{"compound": "amorphous SiO2 with 4.1 OH per nm²", "system": "reaction O-[C5H13O2Si]* + Ru(EtCp)(dmpd) → O-Ru(EtCp)* + [C5H13O2Si]dmpd (Ru(EtCp)(dmpd) = (2,4-dimethylpentadienyl)(ethylcyclopentadienyl)ruthenium) at a full inhibitor layer of trimethoxy(propyl)silane (bound by Si(nPr)(OMe)3 + H* → SiC5H13O2* + CH4O; 2.8 per nm²), 1.45 nm² cell, gas at 10 Pa", "method": "transition-state theory on optB88-vdW//r²SCAN+rVV10", "remark": "not checked against measurements; a structure isn't fully relaxed; from a constrained structure, not a true saddle; one patch of a glass that a learned potential made; the slab has a lower form; with estimated vibrations", "log10[k(250 °C)/s⁻¹] for the adsorbed precursor state reacting": -38.8}